Computed values

According to r²SCAN with half a core hole, an O atom (neighbours Ga at 1.83 Å (which has 4 O), Ga at 1.86 Å (3 O), Zn at 1.97 Å (4 O); 3.02 Å from the defect) at an O vacancy (charge 0; the missing O was bonded to 1 In, 1 Ga and 1 Zn; nearest metals Zn at 1.3 Å, Ga at 2.0 Å, In at 2.4 Å, Ga at 3.2 Å and Ga at 3.5 Å) in a-InGaZnO₄ (cooling rate 270 K/ps) (1 eV line broadening, absolute energy scale set by the measured peak of ZnO) (remark: not checked against measurements; a learned potential made the glass) has an O K-edge σ_abs at peak 1 of 3 of 0.46 Mb, a X-ray absorption cross-section σ at the 2nd of 3 O K-edge peaks of 1.19 Mb and a σ_peak (O K-edge XAS, peak 3 of 3) of 1.25 Mb.